Simulation summary

DFT (PBEsol) gives Zn incorporated on the In sublattice (Zn_In) (site 1 of 4) in In₄GaP₂Sb₃ (#1) (1 out of 16) (remark: doubtful) a substitution energy E_sub of 0.22 eV.

HSE06 hybrid DFT predicts that Ca incorporated on the Mg sublattice (Ca_Mg) in MgZr₉In₂ (#123) (1 out of 4) has a substitution energy E_sub of 1.82 eV.

SevenNet-0 (machine-learned potential) predicts that Al incorporated on the Zn sublattice (Al_Zn) in LaZnC (#12) (1 out of 8) has a substitution energy E_sub of -0.24 eV.

r2SCAN meta-GGA predicts that Sr incorporated on the Ti sublattice (Sr_Ti) in AlB2-type titanium diboride (#191) (1 out of 8) has a substitution energy E_sub of 7.17 eV.

r2SCAN+D3(BJ)-ATM gives vanadium incorporated on the Hg sublattice in stannite Cu₂HgGeS₄ (1 out of 5) (remark: doubtful: the run may have ended in a false, metastable or unconverged electronic or spin state) a substitution energy E_sub of -0.95 eV.

PET-OMat-S (machine-learned potential) predicts that Ca substituting for La in LaY2AlO6 (Pmn21) (1 in 4) has a substitution energy E_sub of 2.19 eV.

HSE06 hybrid DFT gives Zr incorporated on the Nb sublattice (Zr_Nb) in Ba₃SrNb₂O₉ (#164) (1 out of 4) (remark: doubtful: it includes the strain energy of another functional's geometry) a substitution energy E_sub of 1.64 eV.

DFT (PBEsol) gives Sb incorporated on the Se sublattice (Sb_Se) in NiCo₂Se₄ (#141) (1 out of 16) a substitution energy E_sub of 0.68 eV.

HSE06 hybrid DFT gives As substituting for Si in TiPdSi (Pnma) (1 in 16) (remark: doubtful: it includes the strain energy of another functional's geometry) a substitution energy E_sub of 0.00 eV.

r2SCAN+rVV10 gives Pd substituting for Au in NbAu2 (P6/mmm) (1 in 18) a substitution energy E_sub of -0.61 eV.

PET-OMat-S (machine-learned potential) gives Mn substituting for Ru in LaYRu4 (F-43m) (1 in 16) a substitution energy E_sub of -0.21 eV.

HSE06 hybrid DFT gives Al incorporated on the Cu sublattice (Al_Cu) (next to 4 Cu and 8 Rh) in Rh₄Cu₅ (#139) (1 out of 15) a substitution energy E_sub of -2.26 eV.